{"formula": "ordered CdS0.5Se0.5", "sg": "P3m1, no. 156", "case": "-0.5% biaxial strain parallel to (0001)", "xc": "PBEsol", "directionally averaged hole effective mass (harmonic mean) [m0]": 0.216, "strain energy [meV/atom]": 0.393, "average in-plane normal stress (+ tensile, − compressive) [GPa]": -0.450}
{"formula": "ordered Ti0.25Zr0.75O2", "sg": "I4/mmm, no. 139", "case": "at 2 GPa", "xc": "PET-MAD-S 1.6+D3(BJ) (machine-learned potential)", "atomic volume [Å³ per atom]": 10.4}